Computed values

We ran r2SCAN on Ti2AlC in P6_3/mmc (MAX phase, tensile loading along [0001] under uniaxial-stress conditions) and found that its effective elastic modulus of the slowest sound wave at tensile strain ε = 17.5% is 34.9 GPa.
We ran r2SCAN on titanium disilicide (TiSi2) in P6_222 (C40 structure, (11-21)[-12-1-3] shear, all other stress components relaxed) and found that its effective elastic constant of the slowest sound wave at shear strain γ = 24.5% is 8.7 GPa.
We ran r2SCAN on dimolybdenum carbide (Mo2C) in Pbcn (ζ-Fe2N type, a < c < b, (010)[100] shear, other stresses relaxed) (remark: past the first instability in r2SCAN) and found that its effective elastic constant of the slowest sound wave at shear strain γ = 17.5% is -914.3 GPa and its effective elastic constant of the slowest sound wave at shear strain γ = 21% is -32.9 GPa.
When boron arsenide (BAs) in F-43m (under [210] uniaxial tensile stress) is calculated with r2SCAN, the effective elastic modulus of the slowest sound wave at tensile strain ε = 20% is 25.6 GPa.